Computed values

* clean Mo(110), surface Mo atom (bonded to 10 Mo, and to 2 C of the adsorbate; 0.1 Å above the adsorbate-free surface's top heavy atom) beside reacted hexafluorobutadiene (split into C4F4 (on Mo) and 2 × F (on Mo)), adsorbed at a surface density of 0.89 × 10¹⁴ per cm²: RPBE ΔSCF on r2SCAN+rVV10 geometries (remark: its lab check passed, but had no case like this; other products may be lower) Mo 3d5/2 core-level binding energy relative to E_F (calibrated against one experimental peak) 227.72 eV, molybdenum 3d5/2 core-electron binding energy shift (ΔCEBE) from the same level in the substrate -0.18 eV